| compound | symmetry | functional | remark | highest zone-center phonon [cm⁻¹] |
|---|---|---|---|---|
| orthorhombic MnFe$_{3}$B$_{4}$ | Pmm2 | PET-OMat-S (machine-learned potential) | without LO-TO splitting | 742 |
| tetragonal MoCu$_{8}$ | I4/mmm | GFN1-xTB (tight binding) | without LO-TO splitting | 133 |
| Mg3AlN3 | P63/mmc | PET-OMat-S (machine-learned potential) | without LO-TO splitting | 962 |
| rhombohedral AuAlS$_{2}$ | R3m | GGA-PBEsol | without LO-TO splitting | 458 |